Crystal; Symmetry; System; Theory; Remark; Surface energy σ [J m-2]
LuTaP2 (11-28) surface; P63/mmc, hexagonal; -; r²SCAN; -; 1.7
Pd4Pt16As5Se11 (10-2) surface; P1, triclinic; -; r²SCAN; -; 0.7
orthorhombic CaVO3 (121) surface; -; -; r²SCAN; -; 1.1
(NO)F·4HF (141) surface; Cc, monoclinic; -; r2SCAN+rVV10; -; 0.2
CsFe2Te2 (111) surface; Cmmm, orthorhombic; -; r²SCAN; -; 0.3
K6Mg3As4S12 (110) surface; I-43d, cubic; -; r²SCAN; -; 0.5
ZnHfN2 (01-13) surface; P3m1, trigonal; -; r²SCAN; may be polar; 1.8
MgNbB4; Pmma; (111) surface; r²SCAN; -; 2.7
PbSc3Te6; C2/m; (001) surface; r²SCAN; -; 0.2
Li2CdSi (311) surface; F-43m, cubic; -; r2SCAN+rVV10; perhaps lowered by a distortion; 0.9
Zr4O5N2; I4cm; (110) surface; r²SCAN; -; 1.6
BiSc2O2 (001) surface; I4/mmm, tetragonal; -; r²SCAN; -; 0.8